| crystal | space group | functional | calculated smallest direct bandgap minus fundamental bandgap of an isolated layer [eV] | depth of the highest occupied state below the vacuum level in an isolated layer [eV] | ΔE_vac across an isolated layer [eV] | calculated band gap increase from bulk to freestanding monolayer [eV] | areal magnetization of an isolated monolayer [μB per nm²] |
|---|---|---|---|---|---|---|---|
| Cd3Zn2Cl10 | R-3m | r2SCAN+rVV10 | 0.01 | 8.35 | 0.00 | 0.03 | 0 |
| thallium(I) fluoride | Pbcm, orthorhombic | vdW-DF-cx | 0.00 | 5.86 | 0.00 | 0.77 | 0 |
| Hf2N2IBr | P21/m, monoclinic | r2SCAN+D4 | 0.73 | 5.80 | 0.00 | 0.04 | 0 |